{"formula": "ordered Mg₀.₅Hg₀.₅Se", "sg": "Cm", "case": "(010) surface plane, 10.7 Å thick film", "xc": "HSE06", "E_vac − E_CBM [eV]": 4.15}